1. NbPd$_{3}$(112) on a PbBr$_{2}$(001) substrate: r²SCAN+rVV10 shortest film–substrate distance 2.62 Å, interfacial dipole 0.927 eV
2. R-3m SrSn2As2(0001) on R-3m Sb2Te3(0001): r²SCAN+rVV10 shortest film–substrate distance 3.44 Å, interfacial dipole -0.481 eV
3. Fm-3m TaC(100) on C2/m In2Si2O7(010): r²SCAN+rVV10 shortest film–substrate distance 2.11 Å, interfacial dipole -0.104 eV
4. RbPrSe$_{2}$(10$\bar{1}$1) on a Si(111) substrate, coincidence cell 3: r²SCAN+rVV10 shortest film–substrate distance 2.36 Å
5. Mg$_{2}$Ge(111) on a Si(111) substrate: r²SCAN+rVV10 shortest film–substrate distance 2.59 Å
6. P63/mmc NiSb(10-10) on Fddd RuAl2(101): r²SCAN+rVV10 shortest film–substrate distance 2.64 Å, interfacial dipole -0.0497 eV
7. Im-3m Fe(110) on P3121 Te(10-10), fit 2: r²SCAN+rVV10 shortest film–substrate distance 2.51 Å, interfacial dipole 0.360 eV
8. V(100) on a RuSb$_{2}$(101) substrate: r²SCAN+rVV10 shortest film–substrate distance 2.33 Å, interfacial dipole -0.965 eV
9. cubic CdSe(100) on a ZnGa$_{2}$O$_{4}$(100) substrate, coincidence cell 2: r²SCAN+rVV10 shortest film–substrate distance 2.29 Å, interfacial dipole 0.780 eV
10. I4/mmm Pt2Si(100) on Fdd2 Sr3P4(110): r²SCAN+rVV10 shortest film–substrate distance 2.39 Å, interfacial dipole 2.36 eV
11. HfN(100) on a Rb$_{2}$HgO$_{2}$(001) substrate, coincidence cell 2: r²SCAN+rVV10 shortest film–substrate distance 1.84 Å, interfacial dipole 1.36 eV
12. Pd(100) on a Ga$_{4}$GeO$_{8}$(20$\bar{1}$) substrate: r²SCAN+rVV10 shortest film–substrate distance 2.18 Å, interfacial dipole -0.546 eV
13. Fm-3m Al(111) on Cmcm Gd3NbO7(010): r²SCAN+rVV10 shortest film–substrate distance 1.87 Å, interfacial dipole 0.632 eV
14. I-4 ZnIn2Se4(100) on Fd-3m ZnAl2O4(100): r²SCAN+rVV10 shortest film–substrate distance 1.99 Å
15. Rh(100) on a CaMoO$_{4}$(001) substrate: r²SCAN+rVV10 shortest film–substrate distance 2.01 Å, interfacial dipole 0.585 eV
16. Pnma GdAlO3(100) on P41212 SiO2(001): r²SCAN+rVV10 shortest film–substrate distance 1.60 Å